Relaxed structures from a DFT study of the gas-phase abstraction Rh(EtCp)(CO)2 + Cl → Rh(cyclo[C(CHCH3)CHCHCHCH])(CO)2 + HCl

They can include metastable forms and fragments. Learned potentials proposed many of the starting structures.

The reactants' complex (9 C, 1 Cl, 9 H, 2 O and 1 Rh atoms, doublet), relaxed in ωB97X-D3(BJ):
22
pbc="F F F"
Rh 0.561 1.127 -0.706
C -2.101 -1.817 0.298
H -2.59 -2.751 -0.016
H -2.425 -1.021 -0.39
H -2.455 -1.581 1.315
C -0.584 -1.969 0.248
H -0.261 -2.79 0.914
H -0.275 -2.239 -0.772
C 0.169 -0.736 0.654
C -0.362 0.462 1.211
H -1.408 0.632 1.461
C 0.736 1.352 1.558
H 0.643 2.316 2.056
C 1.918 0.764 1.094
H 2.921 1.185 1.157
C 1.558 -0.488 0.448
H 2.26 -1.194 0.004
C -0.607 2.554 -1.24
O -1.325 3.374 -1.55
C 1.796 1.417 -2.152
O 2.526 1.558 -3.008
Cl -0.696 -0.153 -2.582
